First-principles data

C24H16Au2N8Pt (P-1), recoil-free γ-ray resonance absorption by gold-197 by r2SCAN+rVV10 -> quadrupolar splitting for Au -9.58 mm/s, principal EFG component V_zz at the Au site -90.2 ×10²¹ V/m², asymmetry parameter η of the Au EFG tensor 0.09